freestanding anatase-phase (I41/amd) TiO₂ nanosheet with (112) faces and 2 cation layers, clean surface by one-shot HSE06 on r²SCAN+rVV10 orbitals and geometries (remark: not checked against measurements; the film left that phase as it relaxed, and what it became depends on the search; these methods wrongly put other TiO2 phases below rutile) → energy with the rutile-structured bulk (P42/mnm) taken as zero 458.9 meV per cation